defect chalcopyrite In2HgTe4; r²SCAN shifted to the HSE06 gap + SOC; refractive index at 589 nm (across c): 3.94; refractive index at 589 nm (along c): 4.03